First-principles data

Compound	Case	Theory	Remark	Result
Ru-on-Ru(0001) thermal ALD with (dmbd)Ru(CO)3 dosed first, O2 second and NH3 third	doses: 10 Pa for 2 s then 100 Pa for 10 s then 100 Pa for 10 s, with 5 s purges, dmbd: 2,3-dimethylbutadiene	a mean-field microkinetic model on r2SCAN+rVV10//rev-vdW-DF2 (worse than guessing on published processes)	this model missed its lab check; the model has no sink for the precursor's carbon, so any that stays limits growth; no growth of Ru, with solid RuO2 favoured; that may be false, as this functional puts deposition too far uphill	net per-cycle Ru growth at 100 °C 0.00 atoms/nm²
thermal ALD of RuSi on Ru/Si-terminated CsCl-type RuSi(110) from [RuCl2(CO)3]2, then SiHCl3, then H2	doses: 10 Pa for 2 s then 100 Pa for 10 s then 100 Pa for 10 s, with 5 s purges	a mean-field microkinetic model on r2SCAN+rVV10//rev-vdW-DF2 (worse than guessing on published processes)	this model missed its lab check; growth from the precursor alone may be false; the model has no sink for the precursor's carbon, so any that stays limits growth; some by-products' volatility is assumed; unlimited, CVD-like growth from an endless supply of gas, off the film's composition; the amount may depend on the film's assumed reach; the outcome rests on a by-product's vapour pressure, which is very unsure	net per-cycle Ru growth at 400 °C 34 atoms/nm²; net per-cycle Si growth at 400 °C 51 atoms/nm²